{"formula": "monoclinic zirconium(IV) oxide", "sg": "P21/c, monoclinic", "case": "Cd atom occupying a Zr lattice site (CdZr), charge -1, spin 1/2, about C1 symmetry, nucleus: O with 2 Zr at 2.10 to 2.15 Å, 1 O at 2.39 Å and 1 Cd at 2.48 Å, with the most spin", "xc": "r²SCAN on HSE06 geometries", "remark": "this charge is never the stable one", "oxygen-17 quadrupole coupling constant (QCC) [MHz]": -11.6, "Voronoi spin population of the atom [electrons]": 0.646}
{"formula": "polar orthorhombic hafnium(IV) oxide", "sg": "Pca21, orthorhombic", "case": "Ta atom occupying a Hf lattice site neighboring a La atom occupying a Hf lattice site (TaHf–LaHf), charge -1, spin 1/2, about C1 symmetry, nucleus: O with 1 Ta at 1.94 Å, 1 Hf at 2.05 Å and 1 La at 2.41 Å, 1.94 Å from the atom with the most spin", "xc": "r²SCAN on HSE06 geometries", "remark": "the electron may be partly the host's own", "oxygen-17 quadrupole coupling constant (QCC) [MHz]": -1.38, "Voronoi spin population of the atom [electrons]": 0.036}
{"formula": "α-Al2O3", "sg": "R-3c", "case": "interstitial Ir, charge -2, spin 1/2, about C1 symmetry, nucleus: O with 4 Al at 1.81 to 2.14 Å, 4.48 Å from the atom with the most spin", "xc": "r²SCAN on HSE06 geometries", "remark": "a lower, rearranged state exists", "oxygen-17 quadrupole coupling constant (QCC) [MHz]": 3.39, "Voronoi spin population of the atom [electrons]": 0.014}